Computed values

At the LDA level, InGaAl2N4 in P3m1 shows a volume of 12 Å3/atom.
At the PBE level, CdZnTe2 (cadmium zinc telluride) in P3m1 shows a volume of 33 Å3/atom.
At the MACE-MPA-0 (machine-learned potential) level, LaLuAl2O6 (lanthanum lutetium aluminum oxide) in P4/mmm shows a volume of 10 Å3/atom.
According to rVV10, Ga2InSb3 (gallium indium antimonide) in P3m1 (remark: doubtful: it includes the strain energy of another functional's geometry) has a ΔEf of -0.1 eV atom⁻¹.
According to LDA, PbHgSSe in P3m1 has an average electron effective mass of 0.13 m_0.
At the rev-vdW-DF2 level, CrOCl in P2/c shows an average nearest-neighbor distance at the 2-coordinate Cr site of 1.969 Å.
At the PBEsol level, a sheet of TlI (+2% biaxial strain in its plane) shows an E_vac − E_VBM of 5.3 eV.
At the MACE-MPA-0 (machine-learned potential) level, intermetallic PtAg in Pm shows a ΔEf of 0.0 eV atom⁻¹.